AlB7P8 (#25)
functional: PBE+D3(BJ)
formation energy: 0.11 eV per atom

Pb3HfTi2O9 (#99)
functional: LAK
remark: doubtful: it includes the strain energy of another functional's geometry
formation energy: -2.76 eV per atom

K4AgCl5 (#71)
functional: PW91
formation energy: -1.93 eV per atom

Ag2Cu3InSn2 (Pm)
functional: WC
remark: doubtful: it includes the strain energy of another functional's geometry
formation energy: 0.07 eV per atom

Nb4CN3 (#221)
functional: DFT-PBE
formation energy: -0.91 eV per atom

NaLaZr2O6 (#121)
functional: DFT-PBEsol
remark: doubtful: it includes the strain energy of another functional's geometry
formation energy: -3.30 eV per atom

Ga5InN6 (#164)
functional: PET-OMAD-S (machine-learned potential)
formation energy: -0.09 eV per atom

LiBiPCl (#31)
functional: DFT-PBEsol
formation energy: -0.81 eV per atom